DFT results

crystal & space group & theory & result \\
\hline
La$_6$CuIn$_2$ & P$\bar{6}$2m & r²SCAN & intraband plasma frequency 1.85 eV; r.m.s. Fermi speed 2.19 ×10⁵ m/s; ρ·λ 36.5 ×10⁻¹⁶ Ω m²; lowest free-carrier plasma energy 1.28 eV; max. plasma freq. 2.64 eV; electrical resistivity times electron mean free path (ρ·λ) for transport along the best axis 20.0 ×10⁻¹⁶ Ω m² \\
Pt$_2$O$_2$F$_3$ & C2/c & r²SCAN & Pt–O nearest-neighbor distance 1.99 Å; Pt–F nearest-neighbor distance 2.04 Å \\
Cs$_3$TbDy$_2$Se$_6$ & C2/m & r²SCAN+rVV10 & electron band mass 0.46 m_e \\
La2Ir3PtGa4 & P-4m2 & r²SCAN & elastic shear modulus 39.3 GPa; elastic modulus (E) 108 GPa; ν 0.37; mass density 11.6 g/cc; incompressibility K 142 GPa; universal anisotropic index 0.06 \\